Computed values

CoIrZr (Imma); DFT (r2SCAN); density of states within about 0.2 eV of the Fermi level 1.084 states/eV per atom
AuNi6Ir (P4/mmm), on the lattice of IrNi6Cu; DFT-PBEsol; density of states within about 0.2 eV of the Fermi level 1.606 states/eV per atom; spin polarisation near the Fermi level -14.54 %; largest spin moment on one atom 0.361 μB
CuSc2C2 (C2/m); LAK; density of states within about 0.2 eV of the Fermi level 0.328 states/eV per atom
Al5Ru3Ti (Imm2), at 7.5 GPa; DFT (r2SCAN); density of states within about 0.2 eV of the Fermi level 0.384 states/eV per atom
CoCuSe2 (P-4m2), on the lattice of MnCoSe2; DFT (LDA); density of states within about 0.2 eV of the Fermi level 1.095 states/eV per atom; mean Fermi velocity 2.385 10⁵ m/s; spin polarisation near the Fermi level -36.15 %; largest spin moment on one atom 1.629 μB
CuPtRuTi (Pmmm), at 6 GPa; DFT (r2SCAN); density of states within about 0.2 eV of the Fermi level 0.858 states/eV per atom; mean Fermi velocity 2.783 10⁵ m/s
PbCuCe (P6_3/mmc); PBEsol+SOC; density of states within about 0.2 eV of the Fermi level 2.826 states/eV per atom; largest spin moment on one atom 0.729 μB; largest orbital moment on one atom, in size 0.581 μB
Al4CuAg2 (R3m), -3% biaxial strain in the (0001) plane; TASK; density of states within about 0.2 eV of the Fermi level 0.247 states/eV per atom